Task: estimate the the study of adsorption in HSE06+D4 (starting from r2SCAN's structures) result for the (001) facet of Li2Mg3W5N10 [Cmcm].
Answer: HSE06-D4 E_ad of Cl -2.99 eV

Task: estimate the the study of adsorption in HSE06+D4 (starting from r2SCAN's structures) result for the (0001) facet of Mg2Zn [P6_3/mmc].
Answer: HSE06-D4 E_ad of Cl -1.86 eV, OH adsorption energy (HSE06+D4) -1.63 eV and chlorine adsorption energy minus OH adsorption energy from HSE06 with the D4 dispersion correction -0.23 eV

Q: What does the study of adsorption in HSE06+D4 (starting from r2SCAN's structures) give for the (100) facet of Ni4B2P [Pnma]?
A: The HSE06-D4 E_ad of Cl is -2.28 eV, the OH adsorption energy (HSE06+D4) is -0.90 eV and the chlorine adsorption energy minus OH adsorption energy from HSE06 with the D4 dispersion correction is -1.38 eV.

Q: What does the study of adsorption in HSE06+D4 (starting from r2SCAN's structures) give for the (001) facet of Ti5Ag4 [P4/nmm] (remark: on one of two sides that nearly tie)?
A: The HSE06-D4 E_ad of Cl is -1.33 eV.

Q: What does the study of adsorption in HSE06+D4 (starting from r2SCAN's structures) give for the (10-10) facet of eta-MgZn2 [P6_3/mmc]?
A: The HSE06-D4 E_ad of Cl is -1.92 eV, the OH adsorption energy (HSE06+D4) is -1.39 eV and the chlorine adsorption energy minus OH adsorption energy from HSE06 with the D4 dispersion correction is -0.53 eV.

Q: What does the study of adsorption in HSE06+D4 (starting from r2SCAN's structures) give for the (001) facet of GaTiTe [P4/nmm]?
A: The HSE06-D4 E_ad of Cl is -0.21 eV.